| formula | symmetry | method | formation energy from the elements [eV/atom] |
|---|---|---|---|
| C12H14Br2SiZr | C2/c, monoclinic | r2SCAN+rVV10 | -0.24 |
| C15H9N3O2 | P-1, triclinic | r2SCAN+rVV10 | -0.13 |
| Rb2Mg3HgF12 | R-3m, rhombohedral | DFT-r2SCAN | -2.86 |
| Ca2MgCu | Cmcm | DFT-r2SCAN | -0.03 |
| KSr2BiF8 | I4/mmm, tetragonal | DFT-r2SCAN | -3.51 |
| LaCuPH | P4/nmm, tetragonal | DFT-r2SCAN | -0.97 |
| Sr2NiSn6 | P-3m1 | DFT-r2SCAN | -0.39 |
| TaVRh | P4mm, tetragonal | DFT-r2SCAN | -0.35 |
| Ca4Pt2N | I4/mmm, tetragonal | DFT-r2SCAN | -0.83 |
| Mn5Cr3O16 | Cm, monoclinic | r2SCAN+U | -1.85 |
| ordered Rb1.5K0.5Po | P-4m2, tetragonal | r2SCAN+rVV10 | -1.05 |
| C18H10Cl2O2 | P-1, triclinic | r2SCAN+rVV10 | -0.05 |